HISS run on C_O+H near the a-SiO₂/a-InGaZnO₄ interface (model 2), 1.7 angstroms inside the SiO₂ (amorphous) from interface 1 (remark: one site in one model; includes a wider rearrangement of the stack; an unsure charge correction; the passivant doesn't stay bonded at the defect; not checked against measurements) finished: binding energy (positive if bound) relative to a free H atom (charge +4 before and after) = 2.98 eV, binding energy (positive if bound) relative to a free H atom (charge +3 before and after) = 2.64 eV
detailed balance with unit sticking on optB88-vdW//rev-vdW-DF2 run on Al(iPr-amd)(CH₃)₂ on the Al-terminated NiAl(100) surface, iPr-amd: N,N'-diisopropylacetamidinate (remark: the same calculation in rev-vdW-DF2 missed its lab check on binding energies; some starts fell apart, so it may be short-lived) finished: log10 of the desorption rate constant in s⁻¹ (200 °C) = -2.7, log10 of the desorption rate constant in s⁻¹ (300 °C) = 1.6, log10 of the desorption rate constant in s⁻¹ (400 °C) = 4.6
r²SCAN ΔSCF on r²SCAN+rVV10 geometries run on bare (111)-oriented copper surface, Cl atom (in AlCl2; bonded to Al, and to Cu of the surface) of the adsorbed product of the step AlCl3 → AlCl2* + Cl*, adsorption density 1.14 nm⁻² (remark: not checked against measurements; the product may have lower forms) finished: core-level Cl 2p3/2 binding-energy shift (relative to Cl bonded to Al in gaseous AlCl3, after adding the adsorbate-free surface's work function) = -3.07 eV, initial-state part of the Cl 2p3/2 shift (relative to Cl bonded to Al in gaseous AlCl3, after adding the adsorbate-free surface's work function) = -0.22 eV, final-state (screening) part of the Cl 2p3/2 shift (relative to Cl bonded to Al in gaseous AlCl3, after adding the adsorbate-free surface's work function) = -2.85 eV
HISS run on Si vacancy near the interface of nitrided SiO₂ on the polar faces of 4H-SiC, 3.8 Å into the 4H-SiC from interface 2, the C face, (000-1), of 4H-SiC against nitrided SiO2, at a site bonded to 4 C (remark: one site in one model; the same calculation in HSE06 missed its lab check) finished: transition level above valence band of 4H-SiC (-1/-2) = 2.83 eV, transition level above valence band of 4H-SiC (-2/-3) = 3.28 eV
r2SCAN run on amorphous Ga-Zn-O with Ga:Zn = 5:1, Ga atom (with a share of the trapped electrons; neighbours O at 1.88, 1.95, 2.03 and 2.09 Å; nearest metal Ga at 2.41 Å; 2.56 Å from the defect) at interstitial H (charge -1; as a hydroxyl; nearest metals Ga at 2.4 Å, Ga at 2.6 Å, Ga at 2.7 Å, Zn at 3.0 Å and Ga at 3.2 Å) (remark: a learned potential made the glass; metals trap two of the electrons) finished: gain of s electrons in the atom's sphere (relative to the same atom without the defect) = 0.05
ωB97X-D3(BJ) run on ligand exchange between VCl₄ and SiH₃N(CH₃)₂ to give V(N(CH₃)₂)Cl₃ and SiH₃Cl in the gas phase finished: V-Cl distance (reacting bond in the first reactant) = 2.12 Å, V-Cl Mayer bond order (reacting bond in the first reactant) = 1.20, Hirshfeld charge on the V in the first reactant = 0.34 e, Si-N distance (reacting bond in the second reactant) = 1.72 Å, Si-N Mayer bond order (reacting bond in the second reactant) = 1.11, Hirshfeld charge on the Si in the second reactant = 0.34 e
r2SCAN run on amorphous Ga-Zn-O with Ga:Zn = 1:5, Zn atom (bonded to 3 O; to 4 O without the defect; 2.28 Å from the defect) at an O vacancy with one H 2.8 Å away (charge -1; as H on metal; the missing O was bonded to 1 Ga and 2 Zn; the metals nearest to the vacant site are Zn at 1.5 Å, Ga at 1.6 Å, Zn at 1.9 Å, Zn at 3.2 Å and Zn at 3.5 Å) (remark: not checked against measurements; a learned potential made the glass; metals trap two of the electrons, and in HSE06 such forms are almost never as stable as charge +1; without the cell's charged background, about 0.2 eV higher per unit of positive charge; with the core hole its sign may differ) finished: initial-state Zn 1s binding-energy shift (relative to its element's mean in the defect-free film) = 0.68 eV, initial-state Zn 1s binding-energy shift (relative to the same atom without the defect) = 0.27 eV
r2SCAN run on amorphous In-Ga-Zn-O (In:Ga:Zn = 2:3:1), O atom (bonded to 3 Ga at 1.83 to 1.94 Å), melt-quench model no. 4, without defects (remark: such values missed their lab check; a learned potential made the glass) finished: quadrupole coupling C_Q of ¹⁷O = 5.65 MHz, field-gradient asymmetry η = 0.41
rev-vdW-DF2 run on Ir(111) with no preadsorbed species, band of the antisymmetric Ir-O stretch of O bonded to three Ir (2 modes per cell) at the reacting site after the step OH* → O* + H* (earlier: OH is adsorbed alone), cell area 1.0 nm² (remark: not checked against measurements; the product may have lower forms) finished: infrared intensity (per cell, field normal to the surface) = 0.0 km/mol
r²SCAN on HSE06 geometries run on monoclinic hafnium(IV) oxide (space group P2₁/c), S–Al complex (S_O–Al_Hf), charge 0, spin 1/2, on the O site with 3 Hf at a mean 2.08 Å, about C1 symmetry, nucleus: O with 3 Hf at 2.05 to 2.14 Å, 2.67 Å from the atom with the most spin (remark: this charge is never the stable one; in a test radical the isotropic part was over 25% off the all-electron value) finished: isotropic ¹⁷O hyperfine coupling a = -12.4 MHz, axial ¹⁷O hyperfine coupling b (A∥ = a + 2b) = -8.61 MHz
PBEsol on r²SCAN geometries run on Pd_i in amorphous Ir₄₅Ta₅₅, inserted into the largest voids, then relaxed, average over sites (remark: not checked against measurements; a learned potential made the glass) finished: solution energy (against bulk Pd) = -0.17 eV, solution energy at the easiest hop's saddle (against bulk Pd) = 1.40 eV
PBEsol ΔSCF on r²SCAN+rVV10 geometries run on bare (001) surface of C54-TiSi₂, surface Ti atom (bonded to 6 Si, and to C of the adsorbate; 0.1 Å above the adsorbate-free surface's top heavy atom) beside reacted Mo(CO)6 (split into C6MoO5 (on Si and Ti) and O (on Si and Ti)), adsorption density 0.64 nm⁻² (remark: its lab check passed, but had no case like this; the thin slab distorts; the surface is metastable, as it has a lower form; other products may be lower) finished: core-level Ti 2p3/2 binding-energy shift (relative to the substrate's own line) = 0.66 eV
one-shot HSE06 on r²SCAN+rVV10 orbitals and geometries run on free-standing Hf₀.₅Zr₀.₅O₂ slab (parent phase: antipolar orthorhombic Pbca, orientation: (100), cation layers: 6), Miller indices referred to a 10.0 × 5.2 × 5.1 Å cell, alternating Hf and Zr planes, 2 NH₃ adsorbed per 27 Å² cell on each surface (remark: not checked against measurements; the bare film is only metastable; sensitive to the arrangement of H) finished: change in ionisation energy from the bare film (from the bulk band edge, mean of both faces) = -3.21 eV
r2SCAN run on amorphous In-Zn-O with In:Zn = 1:2, O atom (bonded to 1 In and 4 Zn; to 4 Zn without the defect; 2.82 Å from the defect) at an O vacancy (charge 0; the missing O was bonded to 2 In and 2 Zn; nearest metals Zn at 2.1 Å, Zn at 2.2 Å, In at 2.3 Å, In at 2.6 Å and Zn at 3.3 Å) (remark: not checked against measurements; a learned potential made the glass; with the core hole its sign may differ) finished: initial-state O 1s binding-energy shift (relative to its element's mean in the defect-free film) = 0.19 eV, initial-state O 1s binding-energy shift (relative to the same atom without the defect) = 0.27 eV
ωB97M-V/SMD//B3LYP-D4 run on H₃O⁺-promoted hydrolysis of the Si–O bond in the Al silicate model cluster Si(OH)₃-OAl(OH)₂(H₂O) in water, 3 additional explicit H₂O, etchant at 1 mol L⁻¹, associative reaction path (remark: this method missed its lab check; includes the metal's uptake of water; the metal may hold too few waters; forms with a further bridge, which can be much lower, were left out) finished: Gibbs energy of the product complex relative to the separated reactants (25 °C) = 0.5 kJ/mol
r2SCAN run on Al vacancy in the interfacial region of pseudomorphic Al₀.₅Ga₀.₅N on GaN(0001), interface 1 (Ga-polar (0001) GaN vs Al₀.₅Ga₀.₅N), 4.1 Å into Al₀.₅Ga₀.₅N, 4 N nearest neighbours (remark: one site in one model; the defect moves or rebonds away from this site; not converged with the cell's size; a broken-symmetry spin state; the same calculation in HSE06 missed its lab check) finished: effective correlation energy U (charge +2) = -0.68 eV